First-principles data

We ran r²SCAN on TbPO4(011) surface (P2_1/c) and found that its surface energy is 0.65 J/m².

We ran r²SCAN on Ca6ZrS8 (Fm-3m) and found that its shear modulus is 37 GPa and its Young's modulus is 91 GPa.